{"formula": "Ru6Al4SiGe", "sg": "C2/m", "case": "-1% uniaxial strain along [100]", "xc": "PBEsol", "DOS near E_F (about ±0.4 eV) [states/eV per atom]": 0.559, "E_strain [meV atom⁻¹]": 1.364, "stress along the uniaxial loading direction (positive for tension) [GPa]": -3.309}
{"formula": "FeCN2 (iron cyanamide)", "sg": "Cmcm", "xc": "HSE06", "largest on-site spin moment [Bohr magnetons]": 3.536}
{"formula": "Fr3RbCu4", "sg": "Pmmm", "case": "(001) plane strained biaxially by +1%, remaining dimensions unchanged", "xc": "r2SCAN+rVV10+SOC", "E_strain [meV atom⁻¹]": 0.634, "mean in-plane normal stress in the tension-positive convention [GPa]": 0.267}
{"formula": "Sn3Se4", "sg": "C2/m", "case": "at 4.5 GPa", "xc": "r2SCAN", "V/N [Å³ per atom]": 25.8}